DFT results

| formula | space group | case | method | remark | result |
|---|---|---|---|---|---|
| vitreous AlN | - | reaction Al-N + NH3 → Al-NH2 + H-N of one molecule with one Al-N bond, at one 1.84 Å bond picked as typical, with the attacked Al bonded to 4 N, and the leaving N to 4 Al at angles of 85°, 126° and 129° to the bond | r2SCAN+rVV10 | barely checked against measurements; a learned potential made the glass; other bonds change too; probably about 0.2 eV too low, to judge by coupled cluster on molecules; the search is unsure in glasses with a metal; the attacked bond doesn't fully break | energy barrier relative to the most stable pre-reaction complex at the bond 0.74 eV |
| removal of CH2 from gaseous CHF2CH2 to leave CHF2 | - | parent molecule: 2,2-difluoroethyl radical | CCSD(T)//ωB97X-D3(BJ) | not checked against measurements | bond cleavage energy at 0 K 4.36 eV |
| monoclinic HfO2 | P21/c | P on Hf's site, charge -1, P relaxed off the site, no free-carrier scattering, 1e20 defects/cm³ | PBEsol (partly with r2SCAN force constants) + T-matrix and Boltzmann transport | the same calculation in r2SCAN missed its lab check on dopants that give free carriers; the defect's scattering is probably a little low; the host's anharmonic force constants fit less well than usual | mean phonon-defect scattering rate τ⁻¹ at a frequency of 1.5 THz 3.1 ns⁻¹; mean phonon-defect scattering rate τ⁻¹ at a frequency of 2 THz 11 ns⁻¹; mean phonon-defect scattering rate τ⁻¹ at a frequency of 3 THz 44 ns⁻¹; mean phonon-defect scattering rate τ⁻¹ at a frequency of 4 THz 76 ns⁻¹; mean phonon-defect scattering rate τ⁻¹ at a frequency of 6 THz 89 ns⁻¹; mean phonon-defect scattering rate τ⁻¹ at a frequency of 8 THz 120 ns⁻¹ |
| Pt vacancy in a stack of amorphous HfO2 between Pt(111) electrodes | - | in the electrode's outer plane at interface 1, at a site bonded to 1 O + 9 Pt, 9.9×10¹³ per cm² | r2SCAN | one site in one model | shortest distance across the vacancy, Pt-Pt 2.69 angstrom |